crystal & case & method & largest ∠C–Ru–I [degrees] & I-Ru-I bond angle [degrees] \\
\hline
gaseous RuI2(CO)3⁻ & doublet, anion of: tricarbonyldiiodoruthenium & ωB97X-D3(BJ) & 165 & 92 \\